Calculated properties

Pd5Cu2 (C2/m), (100) surface, 10.9 Å film by MEAM (force field) => surface energy 1.34 J/m²